First-principles data

Task: estimate the r2SCAN result for SrAg2S2 [I41/amd].
Answer: electron band mass 0.28 mₑ

Task: estimate the PBEsol result for ordered NaIn₀.₅Al₀.₅Se₀.₅S₁.₅ [P1, #1].
Answer: electron band mass 0.28 mₑ

Task: estimate the r2SCAN result for Li2InGaSe4 [I-42m].
Answer: electron band mass 0.19 mₑ

Task: estimate the WC result for Cs₂CdSnI₆ [Fm-3m, #225].
Answer: electron band mass 0.18 mₑ

Q: What does TASK give for CsSnF₂Br [Cm, #8] (remark: doubtful)?
A: The electron band mass is 0.80 mₑ.

Q: What does PBEsol give for ordered Sr₁.₅Ca₀.₅SO [P4/mmm, #123]?
A: The electron band mass is 0.41 mₑ.

Task: estimate the r2SCAN result for InGaAlN3 [P3m1].
Answer: electron band mass 0.16 mₑ

Task: estimate the r2SCAN result for Ca₃SrNb₂O₉ [P-3m1, #164].
Answer: electron band mass 0.74 mₑ

Task: estimate the LDA result for Rb₂TlKH₄ [Cmmm, #65].
Answer: electron band mass 0.43 mₑ

Task: estimate the PBEsol result for ZnSiO3 [Amm2].
Answer: electron band mass 0.41 mₑ

Task: estimate the r2SCAN result for GaAl₆Sb₄As₃ [R3m, #160].
Answer: electron band mass 0.12 mₑ

Task: estimate the GLLB-SC result for B₅N₄As [I-4, #82] (remark: doubtful).
Answer: electron band mass 0.37 mₑ